According to HSE06 on r2SCAN geometries, an In atom (bonded to 5 O; 3.30 Å from the defect) at an O vacancy holding one H (charge +1; as H on metal; the missing O was bonded to 1 Ga and 2 Zn; nearest metals Zn at 1.9 Å, Zn at 2.1 Å, Ga at 2.1 Å, Zn at 2.8 Å and In at 3.3 Å) in InGaZnO4 with an amorphous structure (remark: such values missed their lab check, which had only other elements; a learned potential made the glass; includes a lasting rearrangement of the glass) has a ¹¹⁵In C_Q of -242 MHz.